Computed values

| compound | symmetry | system | functional | remark | ΔE<sub>sub</sub> [eV] |
|---|---|---|---|---|---|
| KEuPdO3 | C2/m | Hf substituting for Eu, 1 in 6 | r2SCAN | - | -2.01 |
| HfZrAsP | P63mc | Cl substituting for P, 1 in 8 | HSE06 | - | 2.53 |
| Bi<sub>2</sub>Si<sub>2</sub>O<sub>7</sub> | C2/m | indium-for-silicon substitution, 1 in 6 | r2SCAN | - | 6.17 |
| bcc vanadium | - | zinc at a substitutional site, 1 in 32 | HSE06 | - | -0.15 |
| V<sub>3</sub>RhAu | I4mm | silver-for-rhodium substitution, 1 in 5 | PBEsol | - | 1.10 |
| Ge<sub>5</sub>Si | R32 | carbon-for-silicon substitution, 1 in 8 | LDA | doubtful: it includes the strain energy of another functional's geometry | 2.00 |
| Ga<sub>2</sub>AlN<sub>2</sub>P | P3m1 | indium-for-gallium substitution (next to 4 N), 1 in 8 | r2SCAN | - | 0.76 |
| MoPt<sub>4</sub>Ni<sub>3</sub> | C2/m | copper-for-nickel substitution (next to 4 Mo and 8 Pt), 1 in 12 | r²SCAN+rVV10 | doubtful: it includes the strain energy of another functional's geometry | 0.23 |
| Ti<sub>8</sub>GaC<sub>4</sub> | C2/m | tantalum-for-titanium substitution (site 2 of 2), 1 in 16 | PBEsol | doubtful: it relaxed to a cell whose proportions differ from the given one's by over 8% | 0.17 |
| In<sub>3</sub>Al<sub>5</sub>PAs<sub>7</sub> | Cm | germanium-for-aluminum substitution (site 2 of 5), 1 in 15 | MACE-MPA-0 (machine-learned potential) | - | 1.30 |
| NpN (neptunium nitride) | Fm-3m | titanium-for-neptunium substitution, 1 in 16 | r2SCAN | doubtful | 0.16 |
| Ca2AgAl7 | C222 | Sn substituting for Al (site 4 of 5), 1 in 21 | PET-OMat-S (machine-learned potential) | - | 0.01 |
| SrAg<sub>2</sub>S<sub>2</sub> | Fddd | potassium-for-strontium substitution, 1 in 6 | PBEsol | - | 2.94 |
| MoAl<sub>5</sub> | R-3c | platinum-for-molybdenum substitution, 1 in 8 | MACE-MPA-0 (machine-learned potential) | - | -0.15 |
| α-tungsten diphosphide | - | tantalum-for-tungsten substitution, 1 in 12 | r²SCAN+SOC | doubtful: it includes the strain energy of another functional's geometry | -0.91 |
| spinel titanium disulfide | - | germanium-for-titanium substitution, 1 in 16 | PET-OMat-S+D3(BJ) (machine-learned potential) | - | 3.58 |